A substitutional Sb impurity at the C site in 3C-SiC (q = +1) was studied in HSE06, where its onsite force constant Φii of the antimony atom along any direction equals 28.9 eV/Å².

the gas-phase reaction In(NMe2)3 → In(NMe2)2 + NMe2 was studied in r2SCAN-D4//PBE0-D3(BJ) (remark: not checked against measurements), where its bond strength as the dissociation enthalpy at T = 298 K equals 180.1 kJ/mol.

Within rev-vdW-DF2, the reaction CH3C(C)CH* → CH3C(C)C* + H* on Ni(111) (remark: not checked against measurements) is found to have an energy change of the surface reaction, each species adsorbed on its own of 0.10 eV.

indium cluster containing 5 atoms, supported on molybdenum(110) (lowest total energy among the structures sampled, no cluster-surface reaction) was studied in r2SCAN+rVV10 (remark: this method missed its lab check; a larger cell may hold a lower, longer shape), where its Eb/n relative to isolated adatoms (positive = attractive) equals 0.23 eV, its adatom detachment energy (one atom, final state an isolated adatom) equals 0.27 eV, its cohesive energy per atom of the adsorbed cluster, including its bonding to the surface, vs. free atoms (positive = bound) equals 3.57 eV and its fragmentation energy into adsorbed clusters of 3 and 2 atoms equals 0.39 eV.

Within CCSD(T)//ωB97X-D3(BJ), dissociative electron attachment to gas-phase HfBr₄ yielding Br⁻ and HfBr₃ (remark: not checked against measurements) is found to have a reaction threshold energy from thermochemistry at 0 K of 1.24 eV.

Within ωB97M-V//PBE0-D3(BJ), the gas-phase reaction TiCp(OMe)3 → Ti(OMe)3 + Cp (remark: not checked against measurements; unsure, as CCSD(T) disagrees) is found to have a bond strength as the dissociation enthalpy at T = 298 K of 282.5 kJ/mol, a Gibbs free energy of reaction at 298 K and 1 bar of 208 kJ/mol, a Gibbs free energy of reaction at 500 K and 1 bar of 159 kJ/mol and a Gibbs free energy of reaction at 700 K and 1 bar of 112 kJ/mol.

An O vacancy (charge +1; the missing O was bonded to 3 In and 1 Zn; nearest metals In at 2.1 Å, In at 2.5 Å, Zn at 2.6 Å, In at 2.9 Å and Zn at 3.4 Å) in amorphous In-Zn-O with In:Zn = 1:1 was studied in r²SCAN (remark: not checked against measurements; a learned potential made the glass; it may ionize in a larger cell; this form is never the stable one in HSE06), where its standard deviation of the complete electron paramagnetic resonance line shape from hyperfine coupling to indium, gallium and hydrogen nuclei equals 414.6 mT, its rms width of the whole ESR spectrum from In, Ga and H hyperfine coupling with the dominant nucleus omitted equals 36.8 mT and its spin delocalization (participation ratio, fraction of the ~160-atom cell) equals 0.052.

Within HSE06 on r2SCAN geometries, an O atom (bonded to 1 Ga and 2 Zn at 1.79 to 2.01 Å) in amorphous In-Ga-Zn-O (In:Ga:Zn = 1:3:2) (undefected host, quenched structure no. 1) (remark: such values missed their lab check; a learned potential made the glass) is found to have a ¹⁷O quadrupolar coupling constant C_Q of 3.65 MHz.

the gas-phase dissociative ionization e⁻ + GaEt3 → GaEt2⁺ + C2H5 + 2 e⁻ was studied in CCSD(T)//ωB97X-D3(BJ) (remark: not checked against measurements), where its reaction threshold energy from thermochemistry at 0 K equals 8.88 eV.

the 180° DW on (010) in o-Hf₀.₆₂₅Zr₀.₃₇₅O₂ (Pca21) (tetragonal mode unchanged in sign across the wall, no offset between polar layers, one random occupation of a 216-site cell) was studied in r2SCAN+rVV10 (remark: not checked against measurements), where its domain wall energy equals 393 mJ/m² and its mean barrier for the wall to move one step, held flat (with oxygen staying in its cation tetrahedron) equals 48 mJ/m².

An O atom (bonded to 1 In and 2 Ga at 1.86 to 2.18 Å) in amorphous In-Ga-Zn-O (In:Ga:Zn = 2:2:1) (undefected host, quenched structure no. 6) was studied in LAK on r2SCAN geometries (remark: such values missed their lab check; a learned potential made the glass; the sign means little, as η is near 1), where its ¹⁷O quadrupolar coupling constant C_Q equals 3.34 MHz.

Within LAK on r2SCAN geometries, an O atom (bonded to 3 Ga; 3.92 Å from the defect) at interstitial H (charge -1; as H on metal; nearest metals Ga at 1.6 Å, Ga at 1.7 Å, Ga at 2.5 Å, Ga at 2.6 Å and Ga at 3.2 Å) in amorphous Ga₂O₃ (remark: such values missed their lab check; a learned potential made the glass; usually not the lowest form at this charge) is found to have a ¹⁷O quadrupolar coupling constant C_Q of 5.44 MHz.

A full inhibitor layer of (3-aminopropyl)triethoxysilane (bound by APTES + H* → SiC7H18NO2* + C2H6O) on amorphous SiO2 with 4.1 OH per nm² (1.45 nm² cell, 1.4 molecules per nm²) was studied in HSE06-D3(BJ)//r2SCAN+rVV10 (remark: r2SCAN+rVV10 missed its lab check on layers' densities and losses; one patch of a glass that a learned potential made; the slab has a lower form), where its mean reaction energy, ΔE_rxn, per molecule equals -1.44 eV and its reaction energy for reinstating the most weakly bound molecule in the layer equals -1.40 eV.

Within DD-PBE0 on r2SCAN geometries, an Zn atom dissolved interstitially in amorphous Al₂SiO₅ (q = 0, average of the lowest-energy sites of the cells) (remark: not checked against measurements; a learned potential made the glass) is found to have a solution energy relative to an isolated Zn atom of 0.57 eV.

Within r²SCAN, Si-site As at the commensurate B20 CoSi(001)/TiN(111) heterointerface, Ti-terminated on the TiN side (most compressed Si site, solute density 1/1.15 nm⁻², coincidence cell 6:15, twist 0°, ε(TiN) = 1.5%, -2.4%) (remark: not checked against measurements; an idealized interface, with no sites tried inside the TiN; the host has moments that may be an artifact; the interface was relaxed in a higher electronic state) is found to have an E_seg relative to a substitutional site in bulk CoSi (negative if bound) of -0.07 eV.

aqueous [ScF(OH)(H2O)4]⁺ (octahedral, singlet) was studied in B3LYP-D4/C-PCM with no outer waters, where its interatomic distance between bonded scandium and fluorine atoms equals 1.923 Å, its Sc–OH distance equals 1.942 Å, its shortest Sc–O(water) distance equals 2.199 Å and its maximum Sc–O(water) bond length equals 2.256 Å.

Within LAK on r2SCAN geometries, an O atom (bonded to 3 In; 2.67 Å from the defect) at an O vacancy holding two H (charge +2; as one H on metal and a hydroxyl; the missing O was bonded to 3 In and 1 Ga; nearest metals In at 2.1 Å, Ga at 2.1 Å, In at 2.4 Å, In at 2.6 Å and In at 3.3 Å) in amorphous In-Ga-O with In:Ga = 2:1 (remark: such values missed their lab check; a learned potential made the glass) is found to have a ¹⁷O quadrupolar coupling constant C_Q of 4.36 MHz.

Within PBEsol on r2SCAN+rVV10 geometries, the perovskite phase of CaTiO₃ ((001) epilayer, in-plane strain ε∥ = -2%, space group Pm, pseudocubic a ≤ b) (remark: this method missed its lab check) is found to have a clamped-ion permittivity ε∞,a of 6.20, an ε∞ along b of 6.19 and a high-frequency relative permittivity parallel to the c axis of 5.86.

the reaction 6 Al(C2H5)3(g) + Ru(CO)4(g) → RuAl6(s) + 9 C2H4(g) + 9 C2H6(g) + 4 CO(g) was studied in rev-vdW-DF2 (remark: this method missed its lab check, putting depositions too far uphill), where its E_elec(products) − E_elec(reactants) equals 0.93 eV, its Gibbs free energy change at 200 °C for gaseous reactants and products each at 1 bar equals -8.49 eV, its Gibbs free energy change at 300 °C for gaseous reactants and products each at 1 bar equals -10.32 eV and its Gibbs free energy change at 400 °C for gaseous reactants and products each at 1 bar equals -12.09 eV.

Within RPBE, a •N≡Ga3 center near the Si₃N₄ interface with polar GaN surfaces (0.9 Å into the GaN from interface 2, the N face, (000-1), of GaN against Si3N4, total charge 0, reaction: N-H + H′2 → N-H′ + HH′) (remark: one path at one site in one model; not checked against measurements) is found to have a forward energy barrier of 2.10 eV, a backward barrier of 1.38 eV and a ΔE = E_final − E_initial of 0.72 eV.

Within RPBE-D3//r2SCAN+rVV10, AlCl₃ adsorption on fluorinated bixbyite Y₂O₃(111), F coverage 9.3 nm⁻² (coverage 0.52 × 10¹⁴ cm⁻², molecular state) (remark: not checked against measurements; one of several forms of this termination; counts from the monomer, though the vapour can be largely dimers) is found to have an adsorbate binding energy Eb (more negative = stronger binding) of -2.54 eV.

Within ωB97X-D3(BJ), the product complex of the gas-phase ligand exchange HfCl4 + Al(N(CH3)2)3 → Hf(N(CH3)2)Cl3 + Al(N(CH3)2)2Cl (singlet spin state) is found to have a ΔS(298 K, 1 bar) relative to separated reactants of -198.5 J/(mol K), an additional inter-reactant Hf–N bond distance of 2.24 Å, a bond order (Mayer) of the additional Hf···N bonding interaction between the reactants of 0.65 and a Σq_Hirshfeld (atoms of reactant 1) of -0.19 e.

a short-circuited ZrN(111)/Al₀.₆₇Sc₀.₃₃N(0001)/ZrN(111) capacitor with a wurtzite film and Zr-terminated electrodes (8-cation-layer film, minority cations ordered in zigzag chains, NaCl-type ZrN electrodes strained to the film's lattice, monodomain, sharp interfaces) was studied in LDA on r2SCAN+rVV10 geometries (remark: not checked against measurements; a band edge may be pinned at the Fermi level), where its internal electric field along the film normal (positive along the polarization) equals -2.3 MV/cm.

A F interstitial defect in WN (space group Pm3̄m, No. 221) (lowest-energy site, F kicks out N and occupies its site, F coordinated by 4 W and 1 N, host N displaced off-lattice, F referenced to gas-phase F₂) was studied in RPBE on rescaled r2SCAN geometries (remark: not checked against measurements; the lowest interstitial has a host atom off its site, which may take a high barrier to reach; in the undisturbed crystal it would dissolve less, bind to vacancies much more strongly and perhaps move faster), where its dissolution energy neglecting zero-point vibrations equals -0.34 eV and its ZPE-corrected solution energy (ZPE from r2SCAN) equals -0.30 eV.